Crystal  System  Theory  Remark  Result
Si(100)-(2×1) slab fully Br-capped at the dimers, one Br per dimer atom  etch step Br2(g) → Br (near the surface, with no covalent bond to it) + Br (on its neighbour Si), with none of the surface's bonds parted, where Br isn't free, but shares its unpaired electron with Br, 2.9 Å away (the first reaction of Br2 near the Si-Si back bond of (*Si)2(*SiBr)SiBr), cell area 1.18 nm²  HSE06-D3(BJ)//r2SCAN+rVV10 with a ωB97M-V cluster correction  not checked against measurements  adsorption energy of the reactant in the initial state, negative when bound -0.26 eV
α-cristobalite SiO2(101) with 4.9 single silanols per nm²  reaction Hf-O-H* + ZnEt2 → Hf-O-ZnEt* + C2H6 (next cycle's ligand exchange; following O-H* + HfCl4 → O-HfCl3* + HCl and then O-HfCl3* + H2O → O-HfCl2(OH)* + HCl and then O-HfCl2(OH)* + H2O → O-HfCl(OH)2* + HCl and then O-HfCl(OH)2* + H2O → O-Hf(OH)3* + HCl; the grafted Hf is bonded to one O and one OH of the surface), 1.63 nm² cell  rev-vdW-DF2//r2SCAN+rVV10  not checked against measurements  ΔE_ads before reaction (negative if bound) -0.56 eV; ΔE_rxn from the separated reactants to the separated products -1.19 eV; reaction energy at the most stable site found, from separated reactants to separated products -1.26 eV; E_rxn with the gaseous product still adsorbed, relative to the separated reactants -1.41 eV; E_des (product) 0.22 eV